Ti3N2 (R-3c)
functional: the RPA on the rivals' mixture (on r²SCAN's orbitals)
RPA energy with respect to decomposition products: 52 meV per atom

Sr2La2O5 (Cmce)
functional: the RPA on the rivals' mixture (on r²SCAN's orbitals)
RPA energy with respect to decomposition products: 67 meV per atom

Hf5N4 (R-3m)
functional: the RPA on the rivals' mixture (on r²SCAN's orbitals)
RPA energy with respect to decomposition products: 62 meV per atom

pentatungsten trisilicide (I4/mcm)
functional: the RPA on the rivals' mixture (on r²SCAN's orbitals)
RPA energy with respect to decomposition products: 12 meV per atom